Calculated properties

compound & case & method & remark & result \\
\hline
low-density a-InGaZnO₄ (4.75 g/cm³) with interstitial H & EF at CBM, ½H₂ as reference state, 168-atom structure no. 1 & hybrid DFT (HSE06) & a learned potential made the glass; not checked against measurements & minimum formation energy among the sites for charge +1 -0.69 eV; formation energy of the charge -1 defect at its most stable site, with only hydrides counted in the -1 state 0.19 eV \\
O-vacancy defect in an a-In-Ga-O film composition of In:Ga = 1:1 (atomic) & EF at CBM, ½O₂ as reference state, 180-atom structure no. 7 & DFT (r2SCAN) & a learned potential made the glass; not checked against measurements & minimum formation energy among the sites for charge 0 2.48 eV \\
amorphous indium gallium zinc oxide (In:Ga:Zn = 1:3:2 in atomic ratio) with interstitial hydrogen & EF at CBM, ½H₂ as reference state, 168-atom structure no. 3 & DD-PBE0 & a learned potential made the glass; not checked against measurements & minimum formation energy among the sites for charge +1 -0.55 eV; formation energy of the charge -1 defect at its most stable site, with only hydrides counted in the -1 state 0.21 eV; lowest formation energy over all sites for a hydroxyl next to two trapped electrons at charge -1 -0.35 eV \\
H_i in a-In-Zn-O (In:Zn = 1:2) & EF at CBM, ½H₂ as reference state, 156-atom structure no. 6 & DFT (r2SCAN) & a learned potential made the glass; not checked against measurements; the trap may ionise in a larger cell; includes a lasting rearrangement of the glass & lowest formation energy over all sites for a hydroxyl next to two trapped electrons at charge -1 0.78 eV \\
an O vacancy in amorphous In-Ga oxide (In:Ga = 1:5) & 180-atom sample no. 8, Fermi level at the conduction band minimum, against ½O2 & HISS & a learned potential made the glass; not checked against measurements & minimum formation energy among the sites for charge +2 3.53 eV; minimum formation energy among the sites for charge 0 3.28 eV \\
O-vacancy defect in an a-In-Zn-O film composition of In:Zn = 1:5 (atomic) & EF at CBM, ½O₂ as reference state, 150-atom structure no. 5 & hybrid DFT (HSE06) & a learned potential made the glass; not checked against measurements & minimum formation energy among the sites for charge +2 2.11 eV; minimum formation energy among the sites for charge 0 2.25 eV \\
amorphous indium gallium zinc oxide (In:Ga:Zn = 2:3:1 in atomic ratio) with interstitial hydrogen & EF at CBM, ½H₂ as reference state, 174-atom structure no. 5 & DFT (r2SCAN) & a learned potential made the glass; not checked against measurements & minimum formation energy among the sites for charge +1 -1.31 eV; formation energy of the charge -1 defect at its most stable site, with only hydrides counted in the -1 state 0.82 eV \\
interstitial H in amorphous In-Ga-Zn oxide (In:Ga:Zn = 4:2:3) & 168-atom sample no. 5, Fermi level at the conduction band minimum, against ½H2 & DD-PBE0 & a learned potential made the glass; not checked against measurements & minimum formation energy among the sites for charge +1 -0.98 eV; formation energy of the charge -1 defect at its most stable site, with only hydrides counted in the -1 state 0.53 eV \\
H_i in amorphous In₂O₃ & EF at CBM, ½H₂ as reference state, 180-atom structure no. 5 & DFT (r2SCAN) & a learned potential made the glass; not checked against measurements; the trap may ionise in a larger cell & lowest formation energy over all sites for a hydroxyl next to two trapped electrons at charge -1 0.62 eV \\
H_i in a-Ga-Zn-O (Ga:Zn = 1:5) & EF at CBM, ½H₂ as reference state, 150-atom structure no. 5 & HISS & a learned potential made the glass; not checked against measurements; includes a lasting rearrangement of the glass & lowest formation energy over all sites for a hydroxyl next to two trapped electrons at charge -1 -0.07 eV \\
interstitial H in amorphous In-Ga oxide (In:Ga = 3:1) & 180-atom sample no. 2, Fermi level at the conduction band minimum, against ½H2 & HISS & a learned potential made the glass; not checked against measurements & minimum formation energy among the sites for charge +1 -1.04 eV; formation energy of the charge -1 defect at its most stable site, with only hydrides counted in the -1 state 0.40 eV; lowest formation energy over all sites for a hydroxyl next to two trapped electrons at charge -1 -0.09 eV \\
oxygen vacancy in 3:2:1 amorphous In-Ga-Zn oxide (In:Ga:Zn cation ratio) & EF at CBM, ½O₂ as reference state, 174-atom structure no. 8 & DFT (r2SCAN) & a learned potential made the glass; not checked against measurements & minimum formation energy among the sites for charge +2 2.00 eV; minimum formation energy among the sites for charge 0 2.28 eV \\
an O vacancy in amorphous In-Ga-Zn oxide (In:Ga:Zn = 1:3:6) & 154-atom sample no. 8, Fermi level at the conduction band minimum, against ½O2 & HISS & a learned potential made the glass; not checked against measurements & minimum formation energy among the sites for charge +2 3.72 eV; minimum formation energy among the sites for charge 0 2.98 eV \\
amorphous indium gallium zinc oxide (In:Ga:Zn = 2:1:1 in atomic ratio) with interstitial hydrogen & EF at CBM, ½H₂ as reference state, 171-atom structure no. 2 & DFT (r2SCAN) & a learned potential made the glass; not checked against measurements & minimum formation energy among the sites for charge +1 -1.29 eV; formation energy of the charge -1 defect at its most stable site, with only hydrides counted in the -1 state 0.84 eV; lowest formation energy over all sites for a hydroxyl next to two trapped electrons at charge -1 0.03 eV \\
O-vacancy defect in an a-In-Ga-O film composition of In:Ga = 2:1 (atomic) & EF at CBM, ½O₂ as reference state, 180-atom structure no. 5 & HSE06 (relaxed in HSE06) & a learned potential made the glass; not checked against measurements & minimum formation energy among the sites for charge 0 2.23 eV \\
an O vacancy in amorphous In-Zn oxide (In:Zn = 1:1) & 162-atom sample no. 4, Fermi level at the conduction band minimum, against ½O2 & HSE06 (relaxed in HSE06) & a learned potential made the glass; not checked against measurements & minimum formation energy among the sites for charge +2 1.34 eV; minimum formation energy among the sites for charge 0 1.96 eV \\
oxygen vacancy in 1:1:2 amorphous In-Ga-Zn oxide (In:Ga:Zn cation ratio) & EF at CBM, ½O₂ as reference state, 162-atom structure no. 8 & HSE06 (relaxed in HSE06) & a learned potential made the glass; not checked against measurements & minimum formation energy among the sites for charge +2 2.54 eV; minimum formation energy among the sites for charge 0 2.47 eV \\
H_i in a-Ga-Zn-O (Ga:Zn = 2:1) & EF at CBM, ½H₂ as reference state, 168-atom structure no. 4 & HISS & a learned potential made the glass; not checked against measurements & minimum formation energy among the sites for charge +1 -0.11 eV; formation energy of the charge -1 defect at its most stable site, with only hydrides counted in the -1 state -0.28 eV \\
an O vacancy in amorphous In-Zn oxide (In:Zn = 2:1) & 168-atom sample no. 1, Fermi level at the conduction band minimum, against ½O2 & DD-PBE0 & a learned potential made the glass; not checked against measurements & minimum formation energy among the sites for charge +2 1.91 eV; minimum formation energy among the sites for charge 0 2.08 eV \\
H_i in a-Ga-Zn-O (Ga:Zn = 1:1) & EF at CBM, ½H₂ as reference state, 162-atom structure no. 2 & HSE06 (relaxed in HSE06) & a learned potential made the glass; not checked against measurements; corrected for the glass's own relaxation & minimum formation energy among the sites for charge +1 -0.40 eV \\
interstitial H in amorphous In-Ga oxide (In:Ga = 1:2) & 180-atom sample no. 6, Fermi level at the conduction band minimum, against ½H2 & HISS & a learned potential made the glass; not checked against measurements & minimum formation energy among the sites for charge +1 -0.41 eV; formation energy of the charge -1 defect at its most stable site, with only hydrides counted in the -1 state 0.05 eV; lowest formation energy over all sites for a hydroxyl next to two trapped electrons at charge -1 -0.24 eV \\
oxygen vacancy in 4:1:1 amorphous In-Ga-Zn oxide (In:Ga:Zn cation ratio) & EF at CBM, ½O₂ as reference state, 174-atom structure no. 1 & DD-PBE0 & a learned potential made the glass; not checked against measurements; corrected for the glass's own relaxation & minimum formation energy among the sites for charge +2 1.82 eV \\
H_i in a-In-Zn-O (In:Zn = 1:3) & EF at CBM, ½H₂ as reference state, 153-atom structure no. 6 & hybrid DFT (HSE06) & a learned potential made the glass; not checked against measurements & minimum formation energy among the sites for charge +1 -1.49 eV; formation energy of the charge -1 defect at its most stable site, with only hydrides counted in the -1 state 1.04 eV \\
oxygen vacancy in 5:1:6 amorphous In-Ga-Zn oxide (In:Ga:Zn cation ratio) & EF at CBM, ½O₂ as reference state, 162-atom structure no. 5 & HSE06 (relaxed in HSE06) & a learned potential made the glass; not checked against measurements & minimum formation energy among the sites for charge +2 2.05 eV; minimum formation energy among the sites for charge 0 2.70 eV \\